{"compound": "α-quartz SiO2", "system": "native oxygen interstitial next to a native oxygen interstitial, charge 0, C1 symmetry, atom: one of the defect's two O, with 1 O as neighbours", "method": "r2SCAN", "on-site force constant (stiffest axis, with all other atoms held) [eV/Å²]": 78.0, "on-site force constant (middle axis, with all other atoms held) [eV/Å²]": 7.15, "on-site force constant (softest axis, with all other atoms held) [eV/Å²]": 0.96}